First-principles data

Crystal	Symmetry	Theory	Remark	Mixing energy relative to GeO₂ and TiO₂ in the P3121 structure [meV/atom]
Ti₂GeO₆	C2, monoclinic	LAK	doubtful: it includes the strain energy of another functional's geometry	1.926
TiGe₂O₆	C2, monoclinic	LAK	doubtful: it includes the strain energy of another functional's geometry	-1.998